Calculated properties

We ran r2SCAN+U on beta-FeKO$_{4}$Si and found that its average volume of potassium atoms by Bader partitioning is 20.2 Å^3, its average volume of iron atoms by Bader partitioning is 9.8 Å^3, its average volume of silicon atoms by Bader partitioning is 2.8 Å^3 and its average volume of oxygen atoms by Bader partitioning is 17.9 Å^3. When CsLiTlI$_{3}$ (cesium lithium thallium iodide) [Cmcm, no. 63] is calculated with r2SCAN+rVV10, the average volume of cesium atoms by Bader partitioning is 41.9 Å^3, the average volume of lithium atoms by Bader partitioning is 4.3 Å^3, the average volume of thallium atoms by Bader partitioning is 32.8 Å^3 and the average volume of iodine atoms by Bader partitioning is 57.9 Å^3. We ran r²SCAN on CoNiP (cobalt nickel phosphide) [Pnma, no. 62] and found that its average volume of cobalt atoms by Bader partitioning is 9.8 Å^3, its average volume of nickel atoms by Bader partitioning is 9.5 Å^3 and its average volume of phosphorus atoms by Bader partitioning is 12.4 Å^3. When Th2PON [P3m1] is calculated with r²SCAN, the average volume of thorium atoms by Bader partitioning is 19.7 Å^3, the average volume of phosphorus atoms by Bader partitioning is 28.1 Å^3, the average volume of oxygen atoms by Bader partitioning is 13.2 Å^3 and the average volume of nitrogen atoms by Bader partitioning is 16.1 Å^3. When Se$_{2}$SiTeY$_{4}$ [P2/m, no. 10] is calculated with r2SCAN+rVV10, the average volume of yttrium atoms by Bader partitioning is 16.3 Å^3, the average volume of silicon atoms by Bader partitioning is 34.5 Å^3, the average volume of tellurium atoms by Bader partitioning is 38.1 Å^3 and the average volume of selenium atoms by Bader partitioning is 32.9 Å^3. When the Ba-Au-In-Al compound BaAuIn$_{2}$Al [I4mm, no. 107] is calculated with r²SCAN, the average volume of barium atoms by Bader partitioning is 27.2 Å^3, the average volume of gold atoms by Bader partitioning is 31.7 Å^3, the average volume of indium atoms by Bader partitioning is 26.7 Å^3 and the average volume of aluminum atoms by Bader partitioning is 18.1 Å^3. When cubic O$_{8}$Ti$_{3}$Zn$_{2}$ is calculated with r²SCAN, the average volume of zinc atoms by Bader partitioning is 10.4 Å^3, the average volume of titanium atoms by Bader partitioning is 6.9 Å^3 and the average volume of oxygen atoms by Bader partitioning is 13.2 Å^3. When KMnPSe$_{5}$ [C2/m, no. 12] is calculated with r2SCAN+rVV10, the average volume of potassium atoms by Bader partitioning is 22.4 Å^3, the average volume of manganese atoms by Bader partitioning is 10.4 Å^3, the average volume of phosphorus atoms by Bader partitioning is 15.4 Å^3 and the average volume of selenium atoms by Bader partitioning is 33.2 Å^3.